{"formula": "a free-standing (110) film of 8 cation layers cut from polar orthorhombic (Pca21) ZrO2", "case": "polar axis c, with 1 HF taken up on each face per 37 Å² cell", "xc": "r²SCAN+rVV10", "remark": "the same calculation in HSE06 missed its lab check; sensitive to the arrangement of H; the k-mesh can miss a band edge", "ionization energy from the bulk VBM averaged over both surfaces [eV]": 7.53}
{"formula": "slab model of the tetragonal Hf0.5Zr0.5O2 (100) surface (P42/nmc, free-standing, 8 cation layers)", "case": "Miller indices referred to a 3.6 × 3.6 × 5.2 Å cell, alternating Hf and Zr planes, 3 H2O adsorbed per 37 Å² cell on each surface", "xc": "r²SCAN+rVV10", "remark": "not checked against measurements; it may have no barrier to the lower form; some molecules are loosely bound and turn easily; sensitive to the arrangement of H; only metastable; the k-mesh can miss a band edge", "IP (average of both sides) [eV]": 6.54, "average electron affinity (EA) of the top and bottom surfaces [eV]": 1.89, "calculated VBM–CBM gap (counting any surface states) [eV]": 4.7}
{"formula": "a free-standing (100) film of 6 cation layers cut from polar orthorhombic (Pca21) HfO2", "case": "polar axis c, with 1 HCl taken up on each face per 25 Å² cell", "xc": "one-shot HSE06 on r²SCAN+rVV10 orbitals and geometries", "remark": "this method missed its lab check; sensitive to the arrangement of H; the k-mesh can miss a band edge", "ionization energy from the bulk VBM averaged over both surfaces [eV]": 9.25}
{"formula": "freestanding (101)-oriented rutile TiO2 (P42/mnm) film 6 cation layers thick", "case": "biaxial strain ε = +2%, bare surfaces", "xc": "HSE06 on r²SCAN+rVV10 geometries", "remark": "this method missed its lab check; the k-mesh can miss a band edge", "ionization energy from the bulk VBM averaged over both surfaces [eV]": 7.46}